compound & space group & theory & result \\
\hline
tetragonal Sr$_{2}$MnNbO$_{6}$ (strontium manganese niobium oxide) & I4/mmm, No. 139 & r2SCAN+U & effective mass of electrons in the (001) plane 0.36 m_e \\
rhombohedral Nb$_{3}$WS$_{8}$ (niobium tungsten sulfide) & R3m, No. 160 & r2SCAN+rVV10 & ΔE$_{f}$ -1.13 eV/atom \\
monoclinic SrGa$_{2}$P$_{2}$ (strontium gallium phosphide) & P2/m, No. 10 & r2SCAN meta-GGA & second-order elastic constant C$_{11}$ 115 GPa; second-order elastic constant C$_{12}$ 50.0 GPa; second-order elastic constant C$_{13}$ 25.8 GPa; second-order elastic constant C$_{22}$ 139 GPa; second-order elastic constant C$_{23}$ 13.5 GPa; second-order elastic constant C$_{33}$ 149 GPa \\
tetragonal MgFeRh$_{2}$ intermetallic & P4/mmm, No. 123 & r2SCAN + spin-orbit coupling & spin part of the magnetisation 0.93 T \\
orthorhombic mercuric peroxide & Pbca, No. 61 & r2SCAN+rVV10 & V$_{zz}$ at the O nucleus 26.7 ×10²¹ V/m²; EFG asymmetry parameter η at the O site 0.58; magnitude of e²qQ/h at the O site 16.5 MHz; highest zero-field quadrupole resonance frequency of the O nuclei 4.68 MHz \\
monoclinic K$_{2}$SrZn$_{2}$O$_{4}$ (potassium strontium zinc oxide) & C2/m, No. 12 & r2SCAN meta-GGA & V$_{zz}$ at the K nucleus 3.83 ×10²¹ V/m²; EFG asymmetry parameter η at the K site 0.61; magnitude of e²qQ/h at the K site 5.59 MHz; highest zero-field quadrupole resonance frequency of the K nuclei 2.96 MHz; V$_{zz}$ at the Sr nucleus 9.19 ×10²¹ V/m²; EFG asymmetry parameter η at the Sr site 0.50 \\
monoclinic strontium metaphosphate & P2$_{1}$/c, No. 14 & r2SCAN meta-GGA & second-order elastic constant C$_{46}$ 1.4 GPa \\
tetragonal Ca$_{2}$CrTaO$_{6}$ (calcium chromium tantalum oxide) & I4/m, No. 87 & r2SCAN+U & Néel temperature T$_{N}$ 31 K; MFA critical temperature T$_{c}$ 46 K; Weiss constant θ -86 K; magnon bandwidth 10 meV; max. magnon speed 6.2 km/s; min. magnon speed 2.9 km/s \\
Bi6VO12 & R-3 & r2SCAN meta-GGA & V$_{zz}$ at the Bi nucleus -21.3 ×10²¹ V/m²; EFG asymmetry parameter η at the Bi site 0.67; magnitude of e²qQ/h at the Bi site 217 MHz; highest zero-field quadrupole resonance frequency of the Bi nuclei 34.9 MHz; V$_{zz}$ at the V nucleus 0.34 ×10²¹ V/m²; EFG asymmetry parameter η at the V site 0.00 \\
cubic La$_{8}$InAl$_{7}$O$_{24}$ (lanthanum indium aluminum oxide) & Pm$\bar{3}$m, No. 221 & r2SCAN shifted to the HSE06 gap & direct absorption edge (α = 10 μm⁻¹) 5.66 eV; direct absorption coefficient at 589 nm 0.00 per μm; photovoltaic efficiency limit of a 0.5 μm film from direct optical transitions 0.0 % \\
orthorhombic CaNiGe$_{2}$ (calcium nickel germanide) & Cmcm, No. 63 & r2SCAN meta-GGA & mean net atomic charge of Ca from Bader analysis 1.40 e; mean net atomic charge of Ni from Bader analysis -0.50 e; mean net atomic charge of Ge from Bader analysis -0.45 e \\
Pb2CrF7 & P21/c & HSE06 hybrid DFT & calculated band gap E$_{g}$ 5.08 eV \\
tetragonal BaPt$_{2}$Ga$_{2}$ intermetallic & P4/nmm, No. 129 & r2SCAN meta-GGA & mean net atomic charge of Ba from Bader analysis 1.31 e; mean net atomic charge of Pt from Bader analysis -1.14 e; mean net atomic charge of Ga from Bader analysis 0.48 e \\
triclinic C$_{26}$H$_{48}$Cl$_{2}$P$_{2}$Pd & P1, No. 1 & r2SCAN+rVV10 & energy spacing of the two uppermost valence bands 0.11 eV \\
NaPuCl5 & C2/c & r2SCAN+U & modulus of the Pu atomic spin moment with SO coupling 3.70 μB; total spin magnetic moment with spin-orbit coupling 3.85 μB per formula unit \\
C20H19N & P-1 & r2SCAN+rVV10 & average QTAIM atomic volume of C 10.5 Å³; average QTAIM atomic volume of H 6.5 Å³; average QTAIM atomic volume of N 15.3 Å³ \\